Calculated properties

With r2SCAN, we obtain for an O vacancy with added H near the interface of SiO2 on the polar faces of GaN (0.7 Å into the amorphous SiO2 from interface 1, the Ga face, (0001), of GaN against SiO2) (remark: one site in one model; the passivant doesn't stay bonded at the defect; not checked against measurements) a binding energy (positive if bound) relative to interstitial H 3.9 Å into the amorphous SiO2 (Fermi level at the VBM of GaN) of -1.35 eV.